Calculated properties

crystal & theory & log10 of the forward rate coefficient in s⁻¹ at 200 °C & log10 of the forward rate coefficient in s⁻¹ at 300 °C & log10 of the forward rate coefficient in s⁻¹ at 400 °C & log10 of the backward rate constant in site⁻¹ s⁻¹ at 300 °C and unit coverages & log10 of the reactive sticking coefficient at 300 °C \\
\hline
the reaction AlCpI2* → AlCpI* + I* on Al-terminated D023-ZrAl3(110) & harmonic transition-state theory on RPBE//rev-vdW-DF2 & 11.9 & 12.0 & 12.0 & 7.8 & 0.0 \\